Task: estimate the r²SCAN+U result for monoclinic CuFeRu₂O₆ in C2/m.
Answer: magnetic moment 0.00 μB/atom

Q: What does DFT-PBEsol give for tetragonal NiPdCu₂ in P4/mmm?
A: The magnetic moment is 0.00 μB/atom.

Task: estimate the DFT-r2SCAN result for tetragonal TaCo₆Ni in P4/mmm.
Answer: magnetic moment 1.07 μB/atom

Task: estimate the r²SCAN+U result for orthorhombic Fe₃VO₆ in Ibca (remark: the magnetic order is undecided).
Answer: magnetic moment 0.00 μB/atom

Q: What does r²SCAN+rVV10 give for YMoSe3 in P4/mmm?
A: The magnetic moment is 0.00 μB/atom.

Task: estimate the r²SCAN+U result for orthorhombic BiMnO(BO₃) in Pnma.
Answer: magnetic moment 0.00 μB/atom

Q: What does DFT-r2SCAN give for orthorhombic Sr₂AlO₃ in Immm (remark: the magnetic order is undecided)?
A: The magnetic moment is 0.15 μB/atom.

Task: estimate the r²SCANh result for monoclinic LaAlO₃ in C2/c.
Answer: magnetic moment 0.00 μB/atom

Task: estimate the r²SCAN+rVV10 result for triclinic MgCO₃·5H₂O in P1.
Answer: magnetic moment 0.00 μB/atom

Q: What does DFT-r2SCAN give for monoclinic Cs₂KLi₂I₅ in C2/m?
A: The magnetic moment is 0.00 μB/atom.

Q: What does r²SCAN+rVV10 give for orthorhombic CdTh₅Se₄ in Cmcm?
A: The magnetic moment is 0.00 μB/atom.

Task: estimate the r²SCAN+rVV10 result for ZrNbMoS5 in Cmcm.
Answer: magnetic moment 0.00 μB/atom

Q: What does DFT-HSE06 give for triclinic Mo₂O₅ in P1̄?
A: The magnetic moment is 0.00 μB/atom.

Task: estimate the DFT-HSE06 result for AlO(OH) in Pmn21.
Answer: magnetic moment 0.00 μB/atom

Task: estimate the r²SCAN+rVV10 result for hexagonal Y₂Mn₃P₄ in P6₃/mmc.
Answer: magnetic moment 0.69 μB/atom

Task: estimate the DFT-r2SCAN result for trigonal TaFe₂Rh in P3m1 (remark: the magnetic order is undecided).
Answer: magnetic moment 0.00 μB/atom

Q: What does DFT-PBEsol give for tetragonal CsMoO₃F in P4̄2₁m?
A: The magnetic moment is 0.00 μB/atom.

Task: estimate the DFT-r2SCAN result for tetragonal MgSi₅ in P4/nmm.
Answer: magnetic moment 0.00 μB/atom

Q: What does r²SCAN+rVV10 give for orthorhombic Sn₂IrO₆ in Cmmm (remark: the magnetic order is undecided)?
A: The magnetic moment is 0.03 μB/atom.

Task: estimate the DFT-r2SCAN result for tetragonal HfCuGeAs in P4/nmm.
Answer: magnetic moment 0.00 μB/atom

Task: estimate the r²SCAN+rVV10 result for Ru2P2S in P21.
Answer: magnetic moment 0.00 μB/atom

Task: estimate the r²SCAN+rVV10 result for triclinic Cu₂Ge₂MoTe₅ in P1.
Answer: magnetic moment 0.00 μB/atom

Q: What does DFT-r2SCAN give for Sc2ZrO5 in C2/c?
A: The magnetic moment is 0.00 μB/atom.

Task: estimate the r²SCAN+U result for tetragonal Mg₄NiO₅ in I4/m.
Answer: magnetic moment 0.00 μB/atom

Task: estimate the DFT-r2SCAN result for cubic Hf₃TiC₄ in Pm3̄m.
Answer: magnetic moment 0.00 μB/atom

Task: estimate the r²SCAN+rVV10 result for orthorhombic Ga₅BiP₄ in Pmn2₁.
Answer: magnetic moment 0.00 μB/atom

Q: What does DFT-r2SCAN give for tetragonal Ba₂LaNb₅O₁₅ in P4/mbm?
A: The magnetic moment is 0.00 μB/atom.

Task: estimate the DFT-r2SCAN result for orthorhombic TiMnSi₄ in F222.
Answer: magnetic moment 0.00 μB/atom

Q: What does r²SCAN+rVV10 give for cubic VSe₂ in Pa3̄?
A: The magnetic moment is 1.00 μB/atom.

Task: estimate the r²SCAN+rVV10 result for FeGeTe3 in R-3 (remark: the magnetic order is undecided).
Answer: magnetic moment 0.00 μB/atom

Task: estimate the r²SCAN+rVV10 result for rhombohedral Zr₂O₄(CO₂) in R3̄m.
Answer: magnetic moment 0.00 μB/atom

Task: estimate the r²SCAN+rVV10 result for triclinic CoGaSe₃ in P1 (remark: the magnetic order is undecided).
Answer: magnetic moment 0.11 μB/atom